Simulation summary

[harmonic transition-state theory on optB88-vdW//rev-vdW-DF2] *(CH3)3CNH2 → *CH3C(CH2)(CH3)NH2 + *H on CH3*-precovered Ru(0001), 5.9 CH3* nm⁻², 1.02 nm² of surface per periodic cell (remark: the same calculation in rev-vdW-DF2 missed its lab check on clean surfaces' barriers; any barrier to entering the layer is left out; may be too fast, as any rise to the separated fragments isn't counted): log10 of the reaction probability per collision from the gas (300 °C, if the layer doesn't block it) = -3.5
[harmonic transition-state theory on optB88-vdW//rev-vdW-DF2] reaction Ni(dmap)2* → Ni(dmap)* + dmap* on Ni/Si-terminated NiSi(111) precovered with 3.9 CH3 per nm², 1.54 nm² cell, dmap: 1-dimethylamino-2-propoxide (remark: the same calculation in rev-vdW-DF2 missed its lab check on clean surfaces' barriers; the barrier may be far too high, as the path may not begin at the reactant's lowest pose; the saddle has no imaginary mode on a rigid slab; the layer rearranges into a higher form than its reference, and a lower one may exist; DFT didn't follow the whole path; may be too fast, as any rise to the separated fragments isn't counted): log10 of the reaction probability per collision from the gas (300 °C, if the layer doesn't block it) = -0.1
[harmonic transition-state theory on optB88-vdW//rev-vdW-DF2] the reaction Rh(MeCp)(chd)* → Rh(MeCp)* + chd* on Rh(211) precovered with 11.2 H per nm², 1.78 nm² cell, chd: 1,3-cyclohexadiene (remark: the same calculation in rev-vdW-DF2 missed its lab check on clean surfaces' barriers; DFT didn't follow the whole path; an earlier saddle may be higher; may be too fast, as any rise to the separated fragments isn't counted): log10 of the reaction probability per collision from the gas (300 °C, if the layer doesn't block it) = 0.0
[harmonic transition-state theory on r²SCAN+rVV10//rev-vdW-DF2] the reaction H2O* → OH* + H* on Mo(321) precovered with 1.2 PhEt per nm², 1.67 nm² cell, PhEt: ethylbenzene (remark: the same calculation in rev-vdW-DF2 missed its lab check on clean surfaces' barriers; any barrier to entering the layer is left out): log10 of the reaction probability per collision from the gas (300 °C, if the layer doesn't block it) = 0.0
[harmonic transition-state theory on RPBE//rev-vdW-DF2] reaction Ir(C2H4)2(acac)* → Ir(C2H4)2* + acac* on Ir(211) precovered with 7.7 O per nm², 1.82 nm² cell, acac: acetylacetonate (remark: the barrier may be too high, as the path starts above the reactants' lowest state; only an estimate, as no saddle converged; may be too fast, as any rise to the separated fragments isn't counted): log10 of the reaction probability per collision from the gas (300 °C, if the layer doesn't block it) = -31.8